When AlBr2Cl adsorbed on Al-terminated Al3Ta(110) is calculated with rev-vdW-DF2, the shortest interfacial Al–Ta bond, adsorbate Al to surface Ta is 2.70 Å, the nearest-neighbour distance from adsorbate Al to surface Al is 2.87 Å, the shortest interfacial Br–Al bond, adsorbate Br to surface Al is 2.68 Å, the shortest interfacial Cl–Al bond, adsorbate Cl to surface Al is 2.41 Å, the longest intra-adsorbate Al-Br bond length is 2.46 Å and the d_Al–Cl of the adsorbed species is 2.33 Å.